DFT results

Compound	Symmetry	System	Functional	Cell volume per atom [Å³/atom]
ZnAlBSe4	I-4	-	LDA+U	21
S2Sb2Se	#166	under 3 GPa	SevenNet-0+D3(BJ) (machine-learned potential)	23
HfO8W2	#164	(0001) plane strained biaxially by -1.6%	HSE06+D3	17
CGaW2	#194	-	MACE-MPA-0 (machine-learned potential)	13